DFT results

Compound, Symmetry, Case, Functional, Remark, "Se 3d initial-state CLS (binding-energy scale, perfect-crystal reference) of one atom at a distance of 4.1 Å from the defect centre [eV]", "Se 3d initial-state CLS (binding-energy scale, perfect-crystal reference) of one atom at a distance of 4.2 Å from the defect centre [eV]", "Zn 2p core-electron binding energy shift ΔCEBE referenced to defect-free bulk (initial-state model, mean of 2 atoms at a distance of 4.4 Å from the defect centre) [eV]", "Zn 2p core-electron binding energy shift ΔCEBE referenced to defect-free bulk (initial-state model, mean of 2 atoms at a distance of 5.1 Å from the defect centre) [eV]", "Zn 2p core-electron binding energy shift ΔCEBE referenced to defect-free bulk (initial-state model, mean of 2 atoms at a distance of 5.2 Å from the defect centre) [eV]", "Zn 2p initial-state CLS (binding-energy scale, perfect-crystal reference) of one atom at a distance of 5.9 Å from the defect centre [eV]"
zinc-blende ZnSe, F-43m, "vacancy of Zn next to a vacancy of Zn, charge -2", r2SCAN meta-GGA, "such values missed their lab check, which had only other elements", -1.29, -0.83, -0.81, -0.81, -0.73, -0.74